Computed values

With PET-OMat-S (machine-learned potential), we obtain for Ag4Al3GaTe8 (P1) a vt (polycrystal) of 1.643 km s⁻¹ and a Debye temperature from elastic constants of 174.1 K.
With MACE-MPA-0 (machine-learned potential), we obtain for ordered KIn0.5Ga0.5S2 (Pc) a vt (polycrystal) of 2.171 km s⁻¹ and a Debye temperature from elastic constants of 236.5 K.
With PET-OMAD-S (machine-learned potential), we obtain for ordered Li2BaAs1.5P0.5 (Amm2) a vt (polycrystal) of 2.701 km s⁻¹ and a Debye temperature from elastic constants of 322.1 K.
Calculations on ordered CsRbTe0.5Se0.5 (Imma) with SevenNet-0 (machine-learned potential) yield a vt (polycrystal) of 1.141 km s⁻¹ and a Debye temperature from elastic constants of 101.9 K.
With MACE-MPA-0 (machine-learned potential), we obtain for Ti2VPt (Ama2) a vt (polycrystal) of 2.811 km s⁻¹ and a Debye temperature from elastic constants of 377.0 K.
Calculations on Ba3In2Bi2Sb2 (Cm) with MACE-MPA-0 (machine-learned potential) yield a vt (polycrystal) of 1.315 km s⁻¹ and a Debye temperature from elastic constants of 129.9 K.
Calculations on YLuSb2O8 (C2) with GGA-PBEsol yield a vt (polycrystal) of 3.311 km s⁻¹ and a Debye temperature from elastic constants of 478.4 K.
With GGA-PBEsol, we obtain for Ru5Co3 (P3m1) a vt (polycrystal) of 3.798 km s⁻¹ and a Debye temperature from elastic constants of 544.5 K.
Calculations on In2GaB7N10 (P1) with PET-OMat-S (machine-learned potential) yield a vt (polycrystal) of 5.633 km s⁻¹ and a Debye temperature from elastic constants of 928.8 K.
With PET-OMAD-S (machine-learned potential), we obtain for Nb12TaMo3 (Amm2) a vt (polycrystal) of 1.857 km s⁻¹ and a Debye temperature from elastic constants of 243.4 K.
Calculations on FrAlPo2 (C2/c) with GGA-PBEsol yield a vt (polycrystal) of 0.907 km s⁻¹ and a Debye temperature from elastic constants of 86.53 K.
Calculations on AgZnPSO3 (P1) with GGA-PBEsol yield a vt (polycrystal) of 2.024 km s⁻¹ and a Debye temperature from elastic constants of 271.0 K.
With r²SCAN, we obtain for ordered Ta0.5Nb2.5GaN (Amm2) a vt (polycrystal) of 3.301 km s⁻¹ and a Debye temperature from elastic constants of 450.6 K.
With MACE-MPA-0 (machine-learned potential), we obtain for La3YLu4O12 (Pm) a vt (polycrystal) of 2.910 km s⁻¹ and a Debye temperature from elastic constants of 397.8 K.
Calculations on Pt8CuAg (P4/m) with MACE-MPA-0 (machine-learned potential) yield a vt (polycrystal) of 1.772 km s⁻¹ and a Debye temperature from elastic constants of 239.2 K.
Calculations on TiCu5Au4 (C2/m) with MACE-MPA-0 (machine-learned potential) yield a vt (polycrystal) of 1.711 km s⁻¹ and a Debye temperature from elastic constants of 233.7 K.
With PET-OMAD-S (machine-learned potential), we obtain for Pd4CuAgSn8 (C2/m) a vt (polycrystal) of 1.662 km s⁻¹ and a Debye temperature from elastic constants of 202.4 K.
Calculations on ordered ZrSe0.25S1.75 (R3m) with PET-OMAD-S (machine-learned potential) yield a vt (polycrystal) of 2.576 km s⁻¹ and a Debye temperature from elastic constants of 299.6 K.
Calculations on MgBeGe2P3Sb (P1) with r²SCAN yield a vt (polycrystal) of 3.313 km s⁻¹ and a Debye temperature from elastic constants of 393.6 K.
With SevenNet-0 (machine-learned potential), we obtain for ordered SrGaTa0.5Nb0.5O5 (P-1) a vt (polycrystal) of 3.004 km s⁻¹ and a Debye temperature from elastic constants of 412.6 K.
With PET-OMat-S (machine-learned potential), we obtain for MnRh6Cd3In2 (Cmmm) a vt (polycrystal) of 2.289 km s⁻¹ and a Debye temperature from elastic constants of 300.6 K.
Calculations on Sr6N2BiSb (Fm-3m) with PET-MAD-S 1.6 (machine-learned potential) yield a vt (polycrystal) of 2.674 km s⁻¹ and a Debye temperature from elastic constants of 288.9 K.
Calculations on ordered La2YSb1.5P0.5 (Amm2) with PET-OMAD-S (machine-learned potential) yield a vt (polycrystal) of 2.091 km s⁻¹ and a Debye temperature from elastic constants of 226.0 K.
With PET-OMat-S (machine-learned potential), we obtain for ordered Ga2S2Te0.25Se0.75 (Pmm2) a vt (polycrystal) of 2.245 km s⁻¹ and a Debye temperature from elastic constants of 248.6 K.
With MACE-MPA-0 (machine-learned potential), we obtain for CoPtNiCuAl4 (I4mm) a vt (polycrystal) of 2.583 km s⁻¹ and a Debye temperature from elastic constants of 369.8 K.
Calculations on Sc3SeTeS (C2/c) with PET-OMAD-S (machine-learned potential) yield a vt (polycrystal) of 2.959 km s⁻¹ and a Debye temperature from elastic constants of 359.9 K.
Calculations on ordered Hf0.5Ti1.5CrIr (I4mm) with GGA-PBEsol yield a vt (polycrystal) of 2.776 km s⁻¹ and a Debye temperature from elastic constants of 379.0 K.
With PET-MAD-S 1.6 (machine-learned potential), we obtain for Zr6RuInSi (P-6) a vt (polycrystal) of 2.483 km s⁻¹ and a Debye temperature from elastic constants of 299.2 K.
Calculations on ZnAl3 (C2/m) with GGA-PBEsol yield a vt (polycrystal) of 2.850 km s⁻¹ and a Debye temperature from elastic constants of 379.9 K.
Calculations on ZrPd3Hg4 (I4/mmm) with GGA-PBEsol yield a vt (polycrystal) of 1.342 km s⁻¹ and a Debye temperature from elastic constants of 171.9 K.
With SevenNet-0 (machine-learned potential), we obtain for ordered La2Ni2GeAs0.5P0.5 (Imm2) a vt (polycrystal) of 1.887 km s⁻¹ and a Debye temperature from elastic constants of 230.9 K.
With SevenNet-l3i5 (machine-learned potential), we obtain for Ba8S7O (P-3m1) a vt (polycrystal) of 2.009 km s⁻¹ and a Debye temperature from elastic constants of 211.3 K.